{"formula": "corundum (Al₂O₃)", "case": "S dopant on an O site, charge 0, atom: Al with 5 O at 1.80 to 2.07 Å and 1 S at 2.10 Å, 2.1 Å from the defect", "xc": "r²SCAN", "Al Bader charge q (ground state) [e]": 2.48, "Bader charge difference Δq of Al (defective minus pristine crystal) [e]": -0.03}